DFT results

A (100) slab of rutile germanium dioxide (space group P4_2/mnm, tetragonal) (film thickness 8.9 Å) was studied in revPBE+D3(BJ), where its IP equals 8.32 eV.

Within HSE06@PBE, a 2D sheet of monoclinic BiSbTe3 (space group C2/m, monoclinic) (2 layers thick) is found to have an IP of 4.87 eV.